diamond cubic Si (Fd-3m, #227), point defect Mg_Si, charge -1, C3v but nearly Td symmetry | r2SCAN | Mg–Si separation averaged over 3 neighbours of the defect's magnesium atom (64-site supercell, single-k-point sampling): 2.495 angstrom | total magnetic moment (spin contribution): 1 Bohr magnetons